SiBrN(CH₃)₂(ads) → SiN(CH₃)₂(ads) + Br(ads) on tetragonal MoSi₂(110) (Mo/Si termination) by rev-vdW-DF2 (remark: not checked against measurements) -> reaction energy relative to isolated adsorbed species, without coadsorbate interactions -0.17 eV
GaP(110) at zero adsorbate coverage, etch step *GaBr + HBr(g) → *GaBr-Br + H (on 1 P), where Br is shared with Ga (HBr splitting its H-Br bond; once the site has reacted with 1 HBr), 1.25 nm² surface cell by ωB97M-V//r2SCAN+rVV10 (remark: not checked against measurements; the product is barely a minimum) -> ΔE_rxn (separated reactants → product) -0.75 eV
SiH₂Cl₂* scission to SiHCl₂* + H* over Ni-terminated δ-phase Ni₂Si (100) (lattice axes b < a < c) carrying 2.9 preadsorbed PF₃ per nm², surface cell area 1.05 nm² by RPBE//rev-vdW-DF2 (remark: not checked against measurements; the layer rearranges into a higher form than its reference, and a lower one may exist; it may split as it lands) -> reaction energy relative to isolated adsorbed species, without coadsorbate interactions -0.27 eV
the reaction CHCCHC* → CCHCC* + H* on Al/Ru-terminated RuAl(110) by r2SCAN+rVV10//rev-vdW-DF2 (remark: not checked against measurements; the slab's lower magnetic state isn't used) -> reaction energy relative to isolated adsorbed species, without coadsorbate interactions -0.09 eV
NiCl₂* → NiCl* + Cl* on Ni-precovered Al/Ni-terminated NiAl(110) (22.4 Ni/nm²), surface cell area 0.94 nm² by optB88-vdW//rev-vdW-DF2 (remark: this method puts whole depositions too far uphill; the surface itself rearranges; the layer rearranges into a higher form than its reference, and a lower one may exist; an adsorbed state may be short-lived; the layer rearranges into a lower form than its reference) -> reaction energy relative to isolated adsorbed species, without coadsorbate interactions -0.27 eV
cleavage of Si₃H₈* into SiH₃SiH₂SiH₂* and H* on the (100) face of Co/Si-terminated CoSi predosed with 2.6 acac per square nanometre, 1.56 nm² cell, acac: acetylacetonate by RPBE//rev-vdW-DF2 (remark: not checked against measurements; an adsorbate has partly split; it may split as it lands) -> reaction energy relative to isolated adsorbed species, without coadsorbate interactions 0.45 eV
the reaction CH3CH2OH* → CH2CH2OH* + H* on Pt(111) by optB88-vdW//rev-vdW-DF2 (remark: not checked against measurements) -> reaction energy relative to isolated adsorbed species, without coadsorbate interactions -0.01 eV
otherwise clean Si(001)-(2×1) with a Ge top layer, reaction In(CH3)2* → InCH3* + CH3* (decomposition of an adsorbed fragment; the group's CH3 moves to a surface Ge atom that is three or more bonds from its site, and its In atom bonds to a surface Ge atom that is two bonds from its site) at the two atoms of one dimer (Ge-In(CH3)2 and Ge-CH3), 2.36 nm² surface cell by rev-vdW-DF2//r2SCAN+rVV10 (remark: not checked against measurements) -> E_rxn to the product, at the best site located -1.01 eV